According to r2SCAN, a Sb-on-Bi substitution (Sb$_{Bi}$) in Sc$_{4}$BiTe$_{2}$Se (space group P2/m, #10) (substitution level 1/4) has an a-axis length of 7.134 Å, a b-axis lattice constant of 4.096 Å, a lattice constant c of 7.121 Å, an avg. dopant–NN distance (6 neighbors) of 2.856 Å and a relative change in volume per atom of -0.422 %.
According to r2SCAN, an As-on-Pb substitution (As$_{Pb}$) in inverse perovskite Ba$_{3}$PbO (space group Pm$\bar{3}$m, #221) (substitution level 1/7) has an a-axis length of 5.461 Å, an avg. dopant–NN distance (12 neighbors) of 3.839 Å and a relative change in volume per atom of -1.369 %.
At the r2SCAN level, Nb$_{2}$CrRuN$_{2}$ (space group P4mm, #99) shows an a-axis length of 3.027 Å and a lattice constant c of 7.540 Å.
According to r2SCAN, Cd substituting for Pd (next to 4 Cu, 5 Pd and 3 Y) in Y2Pd5Cu5 (space group Pmmm) (1 in 10) has an a-axis length of 4.327 Å, a b-axis lattice constant of 5.027 Å, a lattice constant c of 8.991 Å, an avg. dopant–NN distance (12 neighbors) of 2.834 Å and a relative change in volume per atom of 1.582 %.
At the r2SCAN level, a Zn-on-Al substitution (Zn$_{Al}$) in BaMg$_{5}$Al$_{2}$ (space group Immm, #71) (substitution level 1/16) shows an a-axis length of 4.591 Å, a b-axis lattice constant of 8.325 Å, a lattice constant c of 10.98 Å, an avg. dopant–NN distance (7 neighbors) of 2.841 Å and a relative change in volume per atom of -0.300 %.
At the HSE06 level, trigonal Na$_{3}$InCl$_{6}$ shows an a-axis length of 6.956 Å, a lattice constant c of 12.53 Å, a theoretical density of 2.508 g/cm^3, an avg. NN distance r$_{NN}$ of 2.612 Å and a shortest interatomic distance d$_{min}$ of 2.530 Å.
According to r2SCAN, a Ni-on-Cu substitution (Ni$_{Cu}$) (site 1 of 2) in luzonite (Cu$_{3}$AsS$_{4}$) (substitution level 1/15) has an a-axis length of 5.259 Å, a lattice constant c of 10.45 Å, an avg. dopant–NN distance (4 neighbors) of 2.193 Å and a relative change in volume per atom of -0.314 %.
According to r2SCAN, Hf4CuGa (space group P4/mcc) has an a-axis length of 6.607 Å and a lattice constant c of 5.243 Å.
At the r2SCAN+rVV10 level, Ga substituting for Tl in AuTlBr4 (space group C2/m) (12.5% Ga) shows an a-axis length of 7.689 Å, a b-axis lattice constant of 12.88 Å, a lattice constant c of 4.140 Å, an avg. dopant–NN distance (8 neighbors) of 3.302 Å and a relative change in volume per atom of -0.697 %.
According to r2SCAN, a Ca-on-Mg substitution (Ca$_{Mg}$) in chalcopyrite magnesium silicon phosphide (space group I$\bar{4}$2d, #122) (substitution level 1/10) has an a-axis length of 5.799 Å, a lattice constant c of 10.05 Å, an avg. dopant–NN distance (4 neighbors) of 2.737 Å and a relative change in volume per atom of 1.210 %.
At the r2SCAN level, Ti2HfIr2CoAl2 (space group P-4m2) shows an a-axis length of 4.103 Å, a lattice constant c of 7.039 Å, a theoretical density of 10.81 g/cm^3, an avg. NN distance r$_{NN}$ of 2.643 Å and an average distance between Al and its 13 nearest neighbours of 2.800 Å.
According to r2SCAN, a Cr-on-Mo substitution (Cr$_{Mo}$) in Y$_{2}$Mo$_{2}$O$_{7}$ (space group Fd$\bar{3}$m, #227) (substitution level 1/8) has an a-axis length of 10.23 Å, an avg. dopant–NN distance (6 neighbors) of 2.000 Å and a relative change in volume per atom of -0.993 %.